Simulation summary

Calculations on an O atom (neighbours Zn at 1.90 Å (which has 4 O), In at 2.00 Å (3 O), In at 2.07 Å (5 O); 3.54 Å from the defect) at an O vacancy holding one H (charge 0; as H on metal; the missing O was bonded to 1 In and 3 Zn; nearest metals Zn at 1.9 Å, Zn at 2.1 Å, Zn at 2.3 Å, In at 2.5 Å and Ga at 3.7 Å) in a-InGaZnO4 (cooling rate 270 K/ps) with HSE06 on r²SCAN geometries (remark: a learned potential made the glass; the structure isn't a minimum in HSE06; this form is never the stable one in HSE06) yield a net s spin on the atom (in its PAW sphere) of 0.006 electrons and a net p spin on the atom (in its PAW sphere) of 0.055 electrons.

With LAK on r²SCAN geometries, we obtain for an O atom (neighbours Ga at 1.86 Å (which has 3 O), Zn at 2.04 Å (4 O), In at 2.21 Å (5 O), In at 2.29 Å (6 O); 3.42 Å from the defect) at an O vacancy holding one H (charge 0; as H on metal; the missing O was bonded to 1 In, 1 Ga and 2 Zn; nearest metals Zn at 1.8 Å, Ga at 1.9 Å, Zn at 2.1 Å, In at 2.6 Å and Zn at 3.3 Å) in amorphous In-Ga-Zn oxide (In:Ga:Zn = 4:2:3) (remark: a learned potential made the glass; it may ionize in a larger cell; this form is never the stable one in HSE06) a net s spin on the atom (in its PAW sphere) of 0.010 electrons and a net p spin on the atom (in its PAW sphere) of 0.042 electrons.